Calculated properties

We ran r²SCAN+D3(BJ)+SOC on the V(Pd)⁰ defect in orthorhombic Ga₂PdY (#63) (32-atom host supercell) and found that its N(E) within ~0.4 eV of E_F is 0.406 states/eV per atom.
When the Sn(Mg) defect in tetragonal CaInMg (#129) (substituted fraction x = 1/16) is calculated with LDA, the N(E) within ~0.4 eV of E_F is 0.499 states/eV per atom.